DFT results

tetragonal Cl2 Fr2 I4 Mn1 in #139; r²SCAN; energy of formation -1.39 eV/atom
cubic Au1 In1 Y1 Zn1 in #216, in the ScAuZnIn lattice; r²SCAN; density of states within about 0.2 eV of the Fermi level 0.261 states/eV per atom; mean Fermi velocity 10.28 10⁵ m/s; Drude plasma energy (mean over directions) 6.215 eV; resistivity times mean free path, ρλ (mean over directions) 13.40 10⁻¹⁶ Ω m²
Ba2Mn4PbGe3 in Amm2; r²SCAN (remark: doubtful: it relaxed to a cell whose proportions differ from the given one's by over 8%); net moment 1.60 μB/atom
monoclinic C3 Ti4 in #12; rVV10; calculated band gap 0.00 eV
monoclinic As1 La1 S2 in #8; r²SCAN; mean electron mass 0.56 m_e
tetragonal Ba1 F1 Li1 S1 in #129; CAM-B3LYP; calculated smallest direct gap 7.691 eV
CaBiO3 in R3, at 10 GPa; WC; calculated band gap 2.13 eV
monoclinic Au2 Hg1 S3 Se1 Si1 in #8; r²SCAN; lowest optical phonon at the zone centre (negative if imaginary) 17.08 cm⁻¹
B4P3Sb in Amm2, +0.75% uniaxial strain along [100]; GFN1-xTB (tight binding); calculated smallest direct gap 1.194 eV
YNi2 in Fd-3m, on the lattice of CmNi2; PBEsol (remark: without LO-TO splitting); top optical phonon 272 cm-1
orthorhombic Mn2 S4 Sn1 in #65, [010]–[100] shear strain: +2.25%; MACE-MPA-0 (machine-learned potential) (remark: without LO-TO splitting); top optical phonon 282 cm-1
trigonal Al5 Pt1 in #164; HSE06; volume 15.9 Å³/atom